When YScPdZn (space group Amm2) is calculated with HSE06 (remark: doubtful: it includes the strain energy of another functional's geometry), the formation energy is -0.6 eV per atom.
When Ca<sub>2</sub>Ga<sub>2</sub>In (space group Immm) is calculated with HSE06, the calculated band gap is 0.0 eV.
We ran r2SCAN on Nb<sub>8</sub>Ag (space group I4/mmm) (+1% (001) biaxial strain) and found that its lattice constant a is 9.868 Å, its lattice constant c is 3.356 Å, its density is 8.650 g/cm³, its mean distance to the nearest neighbour is 2.836 Å, its shortest distance from Ag to its first shell of neighbours is 2.907 Å and its longest distance from Ag to its first shell of neighbours is 3.356 Å.
We ran r2SCAN on wolframite-type gallium orthotantalate (-0.5% uniaxial strain parallel to [100]) (remark: without LO-TO splitting) and found that its highest zone-center phonon is 843 cm⁻¹.
When MoPbO<sub>2</sub> (space group C2/m) is calculated with rVV10, the longitudinal speed of sound in a polycrystal is 3.758 km/s, the transverse speed of sound in a polycrystal is 1.589 km/s and the elastic Debye temperature is 210.7 K.
When L12 Fe<sub>3</sub>Ga (-2% (001) biaxial strain) is calculated with r2SCAN, the density is 8.247 g/cm³, the mean distance to the nearest neighbour is 2.523 Å, the shortest distance from Fe to its first shell of neighbours is 2.523 Å, the longest distance from Fe to its first shell of neighbours is 2.589 Å and the strain normal to the (001) plane is 3.050 %.
We ran DD-RSH-CAM on ilmenite-type ZnGeO3 (space group R-3) (on the lattice of ZnTiO3) and found that its calculated band gap is 5.5 eV.
When HfSnS<sub>2</sub>Te<sub>2</sub> (space group P3m1) (+3% uniaxial strain parallel to [11-20]) is calculated with r2SCAN+D3(BJ), the lowest optical phonon at the zone centre (negative if imaginary) is 15.59 cm⁻¹.
We ran MACE-MPA-0 (machine-learned potential) on Mg<sub>6</sub>CdZnO<sub>8</sub> (space group P4/mmm) and found that its volume is 10 Å³ per atom.
We ran r2SCAN on BaPd<sub>2</sub>Ge (space group R-3m) and found that its density of states within about 0.2 eV of the Fermi level is 0.573 states/eV per atom, its Drude plasma energy (mean over directions) is 5.774 eV, its Drude plasma energy (in the basal plane) is 6.980 eV, its Drude plasma energy (along c) is 1.606 eV, its resistivity times mean free path, ρλ (mean over directions) is 11.87 10⁻¹⁶ Ω m² and its resistivity times mean free path, ρλ (in the basal plane) is 8.180 10⁻¹⁶ Ω m².
When Hf<sub>2</sub>Si (dihafnium silicide) (space group I4/mcm) (+1.2% (001) biaxial strain) is calculated with LDA, the calculated band gap is 0.0 eV.
We ran LDA on PbSnSTe (space group C2/m) and found that its formation energy is -0.5 eV per atom.
We ran WC on SrSe3 (space group P-421m) and found that its electron effective mass is 0.46 electron masses.
When AlIn3S2Se4 (space group Cm) (on the lattice of AlGa3S2Se4) is calculated with HSE06 (remark: without LO-TO splitting), the highest zone-center phonon is 493 cm⁻¹.
We ran DD-RSH-CAM+SOC on MgZnCd<sub>2</sub>S<sub>3</sub>Se (space group Cm) and found that its calculated band gap is 3.1 eV.
We ran PBEsol on Th<sub>2</sub>P<sub>2</sub>Se (space group P-3m1) (remark: without LO-TO splitting) and found that its highest zone-center phonon is 262 cm⁻¹.
We ran SCAN+rVV10 on W<sub>2</sub>PtPd<sub>3</sub> (space group Pmm2) and found that its formation energy is -0.2 eV per atom.
We ran Stillinger-Weber (force field) on Cd<sub>3</sub>ZnSeTe<sub>3</sub> (space group Cm) and found that its shear modulus (Hill average) is 22.17 GPa, its Young's modulus (Hill average) is 57.65 GPa, its Poisson's ratio (Hill average) is 0.300, its longitudinal speed of sound in a polycrystal is 3.655 km/s, its transverse speed of sound in a polycrystal is 1.953 km/s and its elastic Debye temperature is 207.0 K.
We ran LDA on CdSnGeO<sub>2</sub>Br<sub>2</sub> (space group Cm) and found that its hole mass (harmonic mean over directions) is 0.988 m_e and its highest zone-centre vibration of the computed cell is 492.3 cm⁻¹.
When HfTiS<sub>4</sub> (space group C2/c) is calculated with r2SCAN+rVV10, the calculated band gap is 0.6 eV.
We ran MACE-MPA-0+D3(BJ) (machine-learned potential) on BaSrZnSeO6 (space group F-43m) and found that its shear modulus (Hill average) is 66.99 GPa, its Young's modulus (Hill average) is 171.9 GPa, its highest zone-centre vibration of the computed cell is 621.1 cm⁻¹, its Poisson's ratio (Hill average) is 0.283, its longitudinal speed of sound in a polycrystal is 5.983 km/s and its transverse speed of sound in a polycrystal is 3.291 km/s.
We ran r2SCAN on Mg<sub>2</sub>Zn<sub>2</sub>SnSiO<sub>8</sub> (space group C2/m) and found that its volume is 11 Å³ per atom.
We ran SevenNet-l3i5+D3(BJ) (machine-learned potential) on CsRb<sub>3</sub>Se<sub>2</sub> (space group P-4m2) (remark: without LO-TO splitting) and found that its highest zone-center phonon is 106 cm⁻¹.
We ran r2SCAN on Sr<sub>2</sub>SH<sub>2</sub> (space group I4/mmm) and found that its static dielectric constant is 12.
When AgAlCl<sub>3</sub>Br (space group P1) (at the lattice parameters of AgGaCl<sub>3</sub>Br) is calculated with evGW0@r2SCAN, the calculated smallest direct gap is 6.659 eV.
We ran SCAN on AlNbO<sub>4</sub> (aluminum orthoniobate) (space group Cmmm) and found that its volume is 10 Å³ per atom.
We ran r2SCAN on Nb6RhAu (space group Pm-3) and found that its density is 10.25 g/cm³, its mean distance to the nearest neighbour is 2.632 Å, its lattice constant a is 5.179 Å, its mean distance from Rh to its 12 nearest neighbours is 2.885 Å and its mean distance from Au to its 12 nearest neighbours is 2.905 Å.
When BaCuO<sub>2</sub> (barium cuprate) (space group P4/mmm) is calculated with BLYP, the density of states within about 0.2 eV of the Fermi level is 0.304 states/eV per atom and the mean Fermi velocity is 4.504 10⁵ m/s.
We ran LDA on Hf<sub>2</sub>Ge (space group I4/mcm) (+0.5% uniaxial strain parallel to [110]) and found that its density of states within about 0.2 eV of the Fermi level is 0.396 states/eV per atom, its energy relative to the unstrained cell is 0.303 meV/atom and its uniaxial stress, positive in tension is 1.096 GPa.
We ran rSCAN on SrAg<sub>2</sub>Se<sub>2</sub> (space group R-3m) (remark: doubtful: it includes the strain energy of another functional's geometry) and found that its energy relative to the P-3m1 structure is 74.03 meV/atom.
When Sc<sub>2</sub>GaAlN<sub>4</sub> (space group P3m1) is calculated with SevenNet-l3i5 (machine-learned potential), the shear modulus (Hill average) is 59.12 GPa, the Young's modulus (Hill average) is 157.8 GPa, the elastic constant C11 is 261.7 GPa, the elastic constant C12 is 117.8 GPa, the elastic constant C13 is 115.7 GPa and the elastic constant C33 is 219.4 GPa.
When KInS (space group Pnma) is calculated with PET-OMAD-S (machine-learned potential) (remark: without LO-TO splitting), the highest zone-center phonon is 213 cm⁻¹.